Simulation summary

CH₃CH adsorbed on the Mo(111) surface by optB88-vdW//rev-vdW-DF2 (remark: the same calculation in rev-vdW-DF2 missed its lab check) => formation energy (against CH4(g) and H2(g)) 1.15 eV
CH2C(CH2)CCH adsorbed on Ru/Si-terminated CsCl-type RuSi(110) by RPBE//rev-vdW-DF2 (remark: the same calculation in rev-vdW-DF2 missed its lab check) => formation energy (against CH4(g) and H2(g)) 7.76 eV
one added water molecule (whole or as two hydroxyls) in amorphous In-Ga oxide (In:Ga = 3:1), at a site beside a void where it rests at charge 0 as two hydroxyls, with O bonded to In at 2.17 Å, In at 2.21 Å, In at 2.23 Å, and O bonded to Ga at 1.86 Å, Ga at 2.17 Å, Fermi level at the conduction band minimum, against water vapour by HSE06 (relaxed in HSE06) (remark: a learned potential made the glass; not checked against measurements, and a related check on crystals missed; without dispersion; one site in one model) => formation energy (charge 0) -0.42 eV
self-trapped holes (a peroxide at charge +2) in amorphous In-Ga-Zn oxide (In:Ga:Zn = 3:1:2), on atoms within a few Å of an O site at the top of the valence band, originally bonded to Zn at 1.93 Å, Zn at 1.95 Å, Zn at 2.12 Å, In at 2.22 Å, Fermi level at the conduction band minimum, against the perfect film by HSE06 (remark: a learned potential made the glass; not checked against measurements, and a related check on crystals missed; one site in one model) => formation energy (charge +2) 2.71 eV
self-trapped holes (peroxide, charge state +2) in amorphous In-Zn-O (In:Zn = 1:5), on atoms within a few Å of an O site at the top of the valence band, originally bonded to Zn at 1.97 Å, Zn at 1.98 Å, Zn at 2.09 Å, In at 2.10 Å, Fermi level at the conduction band minimum, against the perfect film by r2SCAN (remark: a learned potential made the glass; not checked against measurements, and a related check on crystals missed; one site in one model; the holes would rather be in the valence band) => formation energy (charge +2) 2.47 eV
HCO adsorbed on Ru(0001) by r2SCAN+rVV10//rev-vdW-DF2 (remark: the same calculation in rev-vdW-DF2 missed its lab check; some starts fell apart, so it may be short-lived) => formation energy (against CH4(g), H2O(g) and H2(g)) 1.23 eV
OSiO adsorbed on Si-terminated PtSi(011) (axes b < a < c) by r2SCAN+rVV10//rev-vdW-DF2 (remark: the same calculation in rev-vdW-DF2 missed its lab check) => formation energy (against H2O(g), SiH4(g) and H2(g)) -3.18 eV
fluorine-on-oxygen substitutional defect in amorphous indium-gallium-zinc oxide (In:Ga:Zn molar ratio of 4:1:1), in place of an O atom that had three In neighbors at 2.08, 2.12 and 2.13 Å, Fermi level at the bottom of the conduction band, with 1/2 F₂ and 1/2 O₂ as references by HISS (remark: a learned potential made the glass; not checked against measurements; one site in one model; the ion has left its site, so it's more like an interstitial near a neutral vacancy; includes a lasting rearrangement of the glass) => formation energy (charge -1) 0.08 eV
O interstitial in amorphous Ga₂O₃, EF = Ec, μ = ½E(O₂), O_a–O_b peroxo species when q = 0, r(O_a–Ga) = 1.95, 2.10 Å, r(O_b–Ga) = 1.93, 2.01 Å by DD-PBE0 (remark: a learned potential made the glass; not checked against measurements, and a related check on crystals missed; a single hole may be bound too weakly; one site in one model) => formation energy (charge -1) -1.24 eV
Ru(tmm)(CO) adsorbed on Al-terminated RuAl(100), tmm: trimethylenemethane by r2SCAN+rVV10//rev-vdW-DF2 (remark: the same calculation in rev-vdW-DF2 missed its lab check) => formation energy (against Ru(s), CH4(g), H2O(g) and H2(g)) 5.19 eV
interstitial oxygen in amorphous gallium zinc oxide (Ga:Zn = 1:1), at a site where it rests at charge 0 as a peroxide ion, with O bonded to Ga at 1.94 Å, Zn at 2.05 Å, Zn at 2.06 Å, and O bonded to Zn at 1.95 Å, Zn at 2.33 Å, Zn at 2.41 Å, Fermi level at the conduction band minimum, against ½O2 by r2SCAN (remark: a learned potential made the glass; not checked against measurements, and a related check on crystals missed; a single hole may be bound too weakly; one site in one model) => formation energy (charge -1) -0.16 eV
CCHCHCC adsorbed on the Rh(211) surface by RPBE//rev-vdW-DF2 (remark: the same calculation in rev-vdW-DF2 missed its lab check) => formation energy (against CH4(g) and H2(g)) 6.84 eV
CH₂CC adsorbed on the Co/Si-terminated CoSi(100) surface by RPBE//rev-vdW-DF2 (remark: the same calculation in rev-vdW-DF2 missed its lab check) => formation energy (against CH4(g) and H2(g)) 5.23 eV
CF adsorbed on Ir(111) by RPBE//rev-vdW-DF2 (remark: the same calculation in rev-vdW-DF2 missed its lab check) => formation energy (against CH4(g), HF(g) and H2(g)) 1.56 eV
CH₃C(CH)OH adsorbed on the Cu(111) surface by optB88-vdW//rev-vdW-DF2 (remark: the same calculation in rev-vdW-DF2 missed its lab check) => formation energy (against CH4(g), H2O(g) and H2(g)) 3.39 eV
AlCl3F adsorbed on Al/Rh-terminated RhAl(110) by r2SCAN+rVV10//rev-vdW-DF2 (remark: the same calculation in rev-vdW-DF2 missed its lab check; some starts fell apart, so it may be short-lived) => formation energy (against Al(s), HCl(g), HF(g) and H2(g)) -6.79 eV
V_O near the a-Hf₀.₅Zr₀.₅O₂/a-SiO₂ interface, 5.6 Å deep in amorphous Hf₀.₅Zr₀.₅O₂ measured from interface 1, site bonded to 3 Zr atoms, Fermi level at its own VBM, O₂ molecules as reservoir by r2SCAN (remark: one site in one model; not converged with the cell's size; not checked against measurements) => formation energy (charge -1) 9.92 eV
NH₂_ad on the Si termination of tetragonal MoSi₂(112) already bearing N adatoms at an areal density of 9.7 nm⁻², A = 1.24 nm² by r2SCAN+rVV10//rev-vdW-DF2 (remark: the same calculation in rev-vdW-DF2 missed its lab check on clean surfaces; the surface itself rearranges; the layer has a lower arrangement that the search missed; may include a further rebuilding of the surface) => formation energy (against NH3(g) and H2(g)) -1.59 eV, change in adsorption energy from the clean surface (positive if weaker) -0.48 eV
F interstitial defect in a low-density amorphous InGaZnO₄ network (4.75 g cm⁻³), site of a twofold-coordinated fluoride anion at charge -1, F–In distances of 2.17 and 2.25 Å, Fermi energy at the conduction band edge, with respect to ½F₂ by r2SCAN (remark: a learned potential made the glass; not checked against measurements; one site in one model) => formation energy (charge -1) -3.34 eV
P2 on Al-terminated Al₃Ti(110) by RPBE//rev-vdW-DF2 (remark: the same calculation in rev-vdW-DF2 missed its lab check) => formation energy (against PH3(g) and H2(g)) -1.44 eV
adsorbed TiBr₂ on the Si termination of C49-TiSi₂(021) (indexed with a < c < b) by rev-vdW-DF2 (remark: this method missed its lab check) => formation energy (against Ti(s), HBr(g) and H2(g)) -3.98 eV
CHOH on Si-terminated TaSi₂(101̄2) by rev-vdW-DF2 (remark: this method missed its lab check; the surface itself rearranges) => formation energy (against CH4(g), H2O(g) and H2(g)) 1.39 eV
NH₂N adsorbed on the N/Ti-terminated TiN(100) surface by optB88-vdW//rev-vdW-DF2 (remark: the same calculation in rev-vdW-DF2 missed its lab check) => formation energy (against NH3(g) and H2(g)) 1.70 eV
amorphous indium gallium zinc oxide (In:Ga:Zn = 1:4:1 in atomic ratio) with interstitial chlorine, averaged across sites, EF at the CBM, relative to half the Cl₂ energy by DD-PBE0 (remark: a learned potential made the glass; not checked against measurements) => formation energy (charge -1) -1.36 eV
CH2CCHC(CH2)O adsorbed on Ni/Si-terminated NiSi(010) (axes b < a < c) by optB88-vdW//rev-vdW-DF2 (remark: the same calculation in rev-vdW-DF2 missed its lab check) => formation energy (against CH4(g), H2O(g) and H2(g)) 3.95 eV
chlorine-on-oxygen substitutional defect in amorphous indium-gallium-zinc oxide (In:Ga:Zn molar ratio of 1:1:4), site mean, EF set to the CBM, μ values = ½E(Cl₂) and ½E(O₂) by DD-PBE0 (remark: a learned potential made the glass; not checked against measurements; some of its traps are shallow in r2SCAN, and may ionise in a larger cell) => formation energy (charge -1) 2.43 eV
fluorine-on-oxygen substitutional defect in amorphous indium-gallium-zinc oxide (In:Ga:Zn molar ratio of 10:1:1), in place of an O atom that had three In neighbors at 2.07, 2.10 and 2.16 Å, Fermi level at the bottom of the conduction band, with 1/2 F₂ and 1/2 O₂ as references by r2SCAN (remark: a learned potential made the glass; not checked against measurements; one site in one model; the ion has left its site, so it's more like an interstitial near a neutral vacancy; in a larger cell the conduction band may take its electrons) => formation energy (charge -1) 0.84 eV
interstitial oxygen in amorphous indium gallium oxide (In:Ga = 2:1), at a site where it rests at charge 0 as a peroxide ion, with O bonded to Ga at 2.02 Å, Ga at 2.02 Å, In at 2.30 Å, and O bonded to In at 2.20 Å, In at 2.21 Å, Fermi level at the conduction band minimum, against ½O2 by DD-PBE0 (remark: a learned potential made the glass; not checked against measurements, and a related check on crystals missed; one site in one model) => formation energy (charge 0) 0.90 eV, formation energy (charge -2) -1.22 eV
Ta(HI)NI adsorbed on the nitrogen-terminated (101̄1) face of epsilon-phase TaN by RPBE//rev-vdW-DF2 (remark: the same calculation in rev-vdW-DF2 missed its lab check; some starts fell apart, so it may be short-lived) => formation energy (against Ta(s), HI(g), NH3(g) and H2(g)) -2.60 eV
Al(N(CH3)2)(EtCp) adsorbed on Al/Ir-terminated IrAl(110) by rev-vdW-DF2 (remark: this method missed its lab check) => formation energy (against Al(s), CH4(g), NH3(g) and H2(g)) 5.35 eV
interstitial N₂ in amorphous Ga-Zn-O (Ga:Zn = 1:5), relative to N₂ gas with EF at the conduction band minimum, for a void-adjacent site whose q = 0 configuration is molecular N₂ with neither N metal-bound by r2SCAN (remark: a learned potential made the glass; not checked against measurements; without dispersion; one site in one model) => formation energy (charge 0) 0.46 eV
F on O's site in amorphous In-Zn oxide (In:Zn = 2:1), at an O site originally bonded to In at 2.13 Å, In at 2.17 Å, In at 2.18 Å, In at 2.24 Å, Fermi level at the conduction band minimum, against ½F2 and ½O2 by DD-PBE0 (remark: a learned potential made the glass; not checked against measurements; one site in one model) => formation energy (charge +1) -1.32 eV